First-principles data

interstitial H near the interface of SiO2 on 4H-SiC(11-20), 1.5 Å into the 4H-SiC from interface 1, bonded to 1 C + 1 Si at charge +1, bonded to 2 Si at charge -1
functional: DFT-r2SCAN
remark: one site in one model; the same calculation in HSE06 missed its lab check
transition level above valence band of 4H-SiC (+1/-1): 1.59 eV